Computed values

We ran DFT (r2SCAN) on lanthanum copper germanide (LaCu2Ge2) (P4/nmm) and found that its nearest neighbours (Cu–Ge) is 2.44 Å and its nearest neighbours (La–Ge) is 3.24 Å.
We ran r2SCAN+U on cesium lead copper fluoride (Cs3Pb2CuF9) (C2/m) and found that its nearest neighbours (Cu–F) is 1.93 Å, its nearest neighbours (Pb–F) is 2.35 Å and its nearest neighbours (Cs–F) is 3.14 Å.